Computed values

formula  symmetry  case  theory  remark  result
alpha-calcium fluoride  -  interstitial tungsten atom (W_i), optimal growth conditions for doping, W at 0 eV on a chemical-potential scale where the pure element is 0  r²SCAN with HSE06 band edges  a lower state may be missing; not checked against measurements  defect formation energy of the +1 charge state for E_F at the valence band edge 3.77 eV; defect formation energy of the 0 charge state for E_F at the valence band edge 11.24 eV
wurtzite cadmium sulfide  P63mc, #186  interstitial sodium atom (Na_i), optimal growth conditions for doping, Na at -1.24 eV on a chemical-potential scale where the pure element is 0  r²SCAN+rVV10 with HSE06 band edges + a hydrogenic model with r²SCAN's band mass  a lower state may be missing; not checked against measurements  defect formation energy of the 0 charge state for E_F at the valence band edge 0.90 eV
molybdenite (molybdenum disulfide)  P63/mmc, #194  nickel substituting for molybdenum (NiMo), at the chemical-potential limit giving the lowest formation energy, Δμ(Ni) = -0.71 eV, Δμ(Mo) = -2.27 eV (elemental references)  r²SCAN+rVV10 with HSE06 band edges  a lower state may be missing; not checked against measurements  defect formation energy of the -1 charge state for E_F at the valence band edge 3.75 eV; defect formation energy of the -2 charge state for E_F at the valence band edge 5.00 eV; formation energy with the Fermi level at midgap 3.02 eV
anatase titanium dioxide  -  arsenic substituting for titanium (AsTi), at the chemical-potential limit giving the lowest formation energy, Δμ(As) = -1.21 eV, Δμ(Ti) = -7.4 eV (elemental references)  r²SCAN with HSE06 band edges  not checked against measurements  defect formation energy of the +1 charge state for E_F at the valence band edge -2.33 eV; formation energy with the Fermi level at midgap -0.51 eV